Q: What does binary-encounter-Bethe (BEB) theory on G0W0 levels//ωB97X-D3(BJ) give for gaseous PdF4 (name: palladium tetrafluoride) (remark: not checked against measurements)?
A: The 200 eV total electron ionisation (EI) cross-section is 8.78 Å², the 500 eV total electron ionisation (EI) cross-section is 5.87 Å² and the 1000 eV total electron ionisation (EI) cross-section is 3.76 Å².

Task: estimate the binary-encounter-Bethe (BEB) theory on G0W0 levels//ωB97X-D3(BJ) result for gaseous N2O (name: nitrous oxide) (remark: not checked against measurements).
Answer: 200 eV total electron ionisation (EI) cross-section 3.78 Å², 500 eV total electron ionisation (EI) cross-section 2.40 Å² and 1000 eV total electron ionisation (EI) cross-section 1.50 Å²

Q: What does binary-encounter-Bethe (BEB) theory on G0W0 levels//ωB97X-D3(BJ) give for gaseous AlH(OH)2 (name: hydridodihydroxoaluminium) (remark: not checked against measurements)?
A: The 200 eV total electron ionisation (EI) cross-section is 5.73 Å², the 500 eV total electron ionisation (EI) cross-section is 3.46 Å² and the 1000 eV total electron ionisation (EI) cross-section is 2.12 Å².

Q: What does binary-encounter-Bethe (BEB) theory on G0W0 levels//ωB97X-D3(BJ) give for gaseous B(O)Me (name: methyloxoboron) (remark: not checked against measurements)?
A: The 200 eV total electron ionisation (EI) cross-section is 4.91 Å², the 500 eV total electron ionisation (EI) cross-section is 2.97 Å² and the 1000 eV total electron ionisation (EI) cross-section is 1.82 Å².

Task: estimate the binary-encounter-Bethe (BEB) theory on G0W0 levels//ωB97X-D3(BJ) result for gaseous GeF3Cl (name: chlorotrifluorogermane) (remark: not checked against measurements).
Answer: 200 eV total electron ionisation (EI) cross-section 7.59 Å², 500 eV total electron ionisation (EI) cross-section 4.81 Å² and 1000 eV total electron ionisation (EI) cross-section 3.01 Å²

Q: What does binary-encounter-Bethe (BEB) theory on G0W0 levels//ωB97X-D3(BJ) give for gaseous SeO2F2 (name: difluorodioxoselenium) (remark: not checked against measurements)?
A: The 200 eV total electron ionisation (EI) cross-section is 7.06 Å², the 500 eV total electron ionisation (EI) cross-section is 4.57 Å² and the 1000 eV total electron ionisation (EI) cross-section is 2.89 Å².